DFT results

amorphous Ta57Al43 oxide
functional: r2SCAN+rVV10
remark: a learned potential made the glass
constant-volume specific heat (harmonic approximation, 500 K): 0.446 J/(g K)
constant-volume specific heat (harmonic approximation, 600 K): 0.466 J/(g K)

a-Si28.9Mg13.6O29.9N27.6
functional: r2SCAN+rVV10
remark: a learned potential made the glass
constant-volume specific heat (harmonic approximation, 500 K): 0.997 J/(g K)
constant-volume specific heat (harmonic approximation, 600 K): 1.06 J/(g K)

a-Si-Al-Ca-O (cation ratio Si:Al:Ca = 59:31:10)
functional: r2SCAN+rVV10
remark: a learned potential made the glass
constant-volume specific heat (harmonic approximation, 500 K): 0.966 J/(g K)
constant-volume specific heat (harmonic approximation, 600 K): 1.03 J/(g K)

amorphous In59Ga30Ge11 oxide
functional: r2SCAN+rVV10
remark: a learned potential made the glass
constant-volume specific heat (harmonic approximation, 500 K): 0.471 J/(g K)
constant-volume specific heat (harmonic approximation, 600 K): 0.486 J/(g K)

a-Zr-La-Hf-O (cation ratio Zr:La:Hf = 37:36:27)
functional: r2SCAN+rVV10
remark: a learned potential made the glass
constant-volume specific heat (harmonic approximation, 500 K): 0.398 J/(g K)
constant-volume specific heat (harmonic approximation, 600 K): 0.409 J/(g K)

a-Hf-Ta-Al-Zr-O (cation ratio Hf:Ta:Al:Zr = 36:29:18:17)
functional: r2SCAN+rVV10
remark: a learned potential made the glass
constant-volume specific heat (harmonic approximation, 100 K): 0.130 J/(g K)
constant-volume specific heat (harmonic approximation, 150 K): 0.199 J/(g K)
constant-volume specific heat (harmonic approximation, 200 K): 0.254 J/(g K)
constant-volume specific heat (harmonic approximation, 250 K): 0.296 J/(g K)
constant-volume specific heat (harmonic approximation, 300 K): 0.328 J/(g K)
constant-volume specific heat (harmonic approximation, 400 K): 0.370 J/(g K)

amorphous Bi58Pb42 oxide
functional: r2SCAN+rVV10
remark: a learned potential made the glass
constant-volume specific heat (harmonic approximation, 100 K): 0.129 J/(g K)
constant-volume specific heat (harmonic approximation, 150 K): 0.164 J/(g K)
constant-volume specific heat (harmonic approximation, 200 K): 0.188 J/(g K)
constant-volume specific heat (harmonic approximation, 250 K): 0.204 J/(g K)
constant-volume specific heat (harmonic approximation, 300 K): 0.215 J/(g K)
constant-volume specific heat (harmonic approximation, 400 K): 0.228 J/(g K)

a-Zr-La-O (cation ratio Zr:La = 62:38)
functional: r2SCAN+rVV10
remark: a learned potential made the glass
constant-volume specific heat (harmonic approximation, 100 K): 0.175 J/(g K)
constant-volume specific heat (harmonic approximation, 150 K): 0.261 J/(g K)
constant-volume specific heat (harmonic approximation, 200 K): 0.325 J/(g K)
constant-volume specific heat (harmonic approximation, 250 K): 0.370 J/(g K)
constant-volume specific heat (harmonic approximation, 300 K): 0.402 J/(g K)
constant-volume specific heat (harmonic approximation, 400 K): 0.440 J/(g K)

amorphous Al71Mg29 oxide
functional: r2SCAN+rVV10
remark: a learned potential made the glass
constant-volume specific heat (harmonic approximation, 100 K): 0.238 J/(g K)
constant-volume specific heat (harmonic approximation, 150 K): 0.421 J/(g K)
constant-volume specific heat (harmonic approximation, 200 K): 0.582 J/(g K)
constant-volume specific heat (harmonic approximation, 250 K): 0.712 J/(g K)
constant-volume specific heat (harmonic approximation, 300 K): 0.814 J/(g K)
constant-volume specific heat (harmonic approximation, 400 K): 0.952 J/(g K)

a-Si-B-P-O (cation ratio Si:B:P = 50:35:15)
functional: r2SCAN+rVV10
remark: a learned potential made the glass
constant-volume specific heat (harmonic approximation, 100 K): 0.279 J/(g K)
constant-volume specific heat (harmonic approximation, 150 K): 0.428 J/(g K)
constant-volume specific heat (harmonic approximation, 200 K): 0.557 J/(g K)
constant-volume specific heat (harmonic approximation, 250 K): 0.669 J/(g K)
constant-volume specific heat (harmonic approximation, 300 K): 0.766 J/(g K)
constant-volume specific heat (harmonic approximation, 400 K): 0.919 J/(g K)

amorphous germanium-antimony-selenium (13 at.% Ge, 46 at.% Sb and 41 at.% Se)
functional: r2SCAN+rVV10
remark: a learned potential made the glass
constant-volume specific heat (harmonic approximation, 100 K): 0.194 J/(g K)
constant-volume specific heat (harmonic approximation, 150 K): 0.223 J/(g K)
constant-volume specific heat (harmonic approximation, 200 K): 0.235 J/(g K)
constant-volume specific heat (harmonic approximation, 250 K): 0.242 J/(g K)
constant-volume specific heat (harmonic approximation, 300 K): 0.246 J/(g K)
constant-volume specific heat (harmonic approximation, 400 K): 0.250 J/(g K)

a-Si0.536C0.214N0.25:H (16 at.% H, 2.093 g/cc)
functional: r2SCAN+rVV10
remark: a learned potential made the glass
constant-volume specific heat (harmonic approximation, 500 K): 1.06 J/(g K)
constant-volume specific heat (harmonic approximation, 600 K): 1.13 J/(g K)

amorphous silver-germanium-tellurium-selenium (7 at.% Ag, 26 at.% Ge, 22 at.% Te and 45 at.% Se)
functional: r2SCAN+rVV10
remark: a learned potential made the glass
constant-volume specific heat (harmonic approximation, 500 K): 0.273 J/(g K)
constant-volume specific heat (harmonic approximation, 600 K): 0.274 J/(g K)

a-Si:H (11 at.% H, 2.263 g/cc)
functional: r2SCAN+rVV10
remark: a learned potential made the glass
constant-volume specific heat (harmonic approximation, 100 K): 0.299 J/(g K)
constant-volume specific heat (harmonic approximation, 150 K): 0.467 J/(g K)
constant-volume specific heat (harmonic approximation, 200 K): 0.596 J/(g K)
constant-volume specific heat (harmonic approximation, 250 K): 0.688 J/(g K)
constant-volume specific heat (harmonic approximation, 300 K): 0.752 J/(g K)
constant-volume specific heat (harmonic approximation, 400 K): 0.831 J/(g K)

amorphous As39Se42S19
functional: r2SCAN+rVV10
remark: a learned potential made the glass
constant-volume specific heat (harmonic approximation, 500 K): 0.355 J/(g K)
constant-volume specific heat (harmonic approximation, 600 K): 0.358 J/(g K)

amorphous Al35Sn31In20Ga14 oxide
functional: r2SCAN+rVV10
remark: a learned potential made the glass
constant-volume specific heat (harmonic approximation, 100 K): 0.172 J/(g K)
constant-volume specific heat (harmonic approximation, 150 K): 0.267 J/(g K)
constant-volume specific heat (harmonic approximation, 200 K): 0.346 J/(g K)
constant-volume specific heat (harmonic approximation, 250 K): 0.407 J/(g K)
constant-volume specific heat (harmonic approximation, 300 K): 0.453 J/(g K)
constant-volume specific heat (harmonic approximation, 400 K): 0.514 J/(g K)

amorphous C61H39 at 1.654 g/cm³
functional: r2SCAN+rVV10
remark: a learned potential made the glass
constant-volume specific heat (harmonic approximation, 100 K): 0.265 J/(g K)
constant-volume specific heat (harmonic approximation, 150 K): 0.446 J/(g K)
constant-volume specific heat (harmonic approximation, 200 K): 0.631 J/(g K)
constant-volume specific heat (harmonic approximation, 250 K): 0.820 J/(g K)
constant-volume specific heat (harmonic approximation, 300 K): 1.01 J/(g K)
constant-volume specific heat (harmonic approximation, 400 K): 1.37 J/(g K)

amorphous Mo72Ti16Nb12
functional: DFT-r2SCAN
remark: a learned potential made the glass; some cells are partly ordered
constant-volume specific heat (harmonic approximation, 500 K): 0.278 J/(g K)
constant-volume specific heat (harmonic approximation, 600 K): 0.280 J/(g K)

amorphous arsenic-sulfur (38 at.% As and 62 at.% S)
functional: r2SCAN+rVV10
remark: a learned potential made the glass
constant-volume specific heat (harmonic approximation, 100 K): 0.286 J/(g K)
constant-volume specific heat (harmonic approximation, 150 K): 0.368 J/(g K)
constant-volume specific heat (harmonic approximation, 200 K): 0.418 J/(g K)
constant-volume specific heat (harmonic approximation, 250 K): 0.447 J/(g K)
constant-volume specific heat (harmonic approximation, 300 K): 0.466 J/(g K)
constant-volume specific heat (harmonic approximation, 400 K): 0.486 J/(g K)

iron-boron-carbon metallic glass (65 at.% Fe, 28 at.% B and 7 at.% C)
functional: DFT-r2SCAN
remark: a learned potential made the glass
constant-volume specific heat (harmonic approximation, 100 K): 0.228 J/(g K)
constant-volume specific heat (harmonic approximation, 150 K): 0.338 J/(g K)
constant-volume specific heat (harmonic approximation, 200 K): 0.413 J/(g K)
constant-volume specific heat (harmonic approximation, 250 K): 0.465 J/(g K)
constant-volume specific heat (harmonic approximation, 300 K): 0.501 J/(g K)
constant-volume specific heat (harmonic approximation, 400 K): 0.545 J/(g K)

a-Si24.1B8.8Al7.2O35.3N24.6
functional: r2SCAN+rVV10
remark: a learned potential made the glass
constant-volume specific heat (harmonic approximation, 500 K): 1.02 J/(g K)
constant-volume specific heat (harmonic approximation, 600 K): 1.09 J/(g K)

amorphous germanium-silicon-selenium (35 at.% Ge, 26 at.% Si and 39 at.% Se)
functional: r2SCAN+rVV10
remark: a learned potential made the glass
constant-volume specific heat (harmonic approximation, 100 K): 0.226 J/(g K)
constant-volume specific heat (harmonic approximation, 150 K): 0.286 J/(g K)
constant-volume specific heat (harmonic approximation, 200 K): 0.321 J/(g K)
constant-volume specific heat (harmonic approximation, 250 K): 0.342 J/(g K)
constant-volume specific heat (harmonic approximation, 300 K): 0.356 J/(g K)
constant-volume specific heat (harmonic approximation, 400 K): 0.371 J/(g K)

a-B0.663C0.337:H (17 at.% H, 2.052 g/cc)
functional: r2SCAN+rVV10
remark: a learned potential made the glass
constant-volume specific heat (harmonic approximation, 100 K): 0.188 J/(g K)
constant-volume specific heat (harmonic approximation, 150 K): 0.409 J/(g K)
constant-volume specific heat (harmonic approximation, 200 K): 0.653 J/(g K)
constant-volume specific heat (harmonic approximation, 250 K): 0.893 J/(g K)
constant-volume specific heat (harmonic approximation, 300 K): 1.11 J/(g K)
constant-volume specific heat (harmonic approximation, 400 K): 1.47 J/(g K)

amorphous antimony-selenium-sulfur (19 at.% Sb, 47 at.% Se and 34 at.% S)
functional: r2SCAN+rVV10
remark: a learned potential made the glass
constant-volume specific heat (harmonic approximation, 500 K): 0.342 J/(g K)
constant-volume specific heat (harmonic approximation, 600 K): 0.345 J/(g K)